First-principles data

HSE06 run on BaAuF5 (space group P-1) finished: calculated energy gap = 3.58 eV
WC run on ordered Sc0.75Ga0.25N (space group Pmmm) finished: calculated direct band gap = 0.447 eV
TM run on CrNbWN3 (space group P3m1) (remark: not the ground state; doubtful) finished: mean density of states in a window of roughly ±0.2 eV centred on EF = 0.637 states/eV per atom
GGA-PBEsol run on MnZnCl2 (space group C2/m) finished: cell volume per atom = 24.2 Å³ per atom
r²SCAN run on NaLiCa2AsP (space group Pmm2), 1 + 1 superlattice (remark: doubtful) finished: electron band mass = 0.58 m_0
HSE06 run on WMoC2 (space group P-6) finished: formation energy from the elements = 0.11 eV per atom
r²SCAN run on Ba2MgSbO6 (space group Fm-3m) finished: mean density of states in a window of roughly ±0.2 eV centred on EF = 0.768 states/eV per atom
HSE06 run on PdSb2 (space group Pnnm) finished: softest optical mode frequency at q = 0 (negative if unstable) = 71.28 cm-1
HSE06 run on ZrIrPtNi (space group Pmmm) (remark: doubtful: the cells may be in different spin or electronic states, so their differences needn't come from the stated change) finished: mean density of states in a window of roughly ±0.2 eV centred on EF = 0.198 states/eV per atom, isotropic shear modulus μ (Hill approximation) = 110.0 GPa, Hill-averaged Young's modulus = 282.2 GPa
AM05 run on In3GaN3Sb (space group Cm) (remark: doubtful: it includes the strain energy of another functional's geometry) finished: formation energy from the elements = 0.13 eV per atom
MS-B86bl run on TiRhPtAu (space group Pmmm), on the lattice of ZrRhPtAu (remark: doubtful: the average over energy may be far from the value at the Fermi level itself, and can even change the other way) finished: mean density of states in a window of roughly ±0.2 eV centred on EF = 0.303 states/eV per atom
BLYP run on AlBN2 (space group P-4m2) finished: calculated direct band gap = 3.370 eV
HSE06 run on Mg3Rh2Cu (space group Cmmm) finished: bulk elastic modulus = 106 GPa
DD-r2SCANH run on Rb3Br2Cl (space group Cmcm) finished: calculated energy gap = 7.67 eV
r²SCAN run on PdCuGa2 (space group Fm-3m) finished: theoretical density = 9.193 g/cm³, mean nearest-neighbour (NN) spacing = 2.628 angstrom, cell length a = 6.069 angstrom, average distance from the Ga site to its 8 nearest neighbors = 2.628 angstrom
LDA run on ordered Sn0.5Ge0.2Si0.3 (space group Imm2) finished: formation energy from the elements = 0.12 eV per atom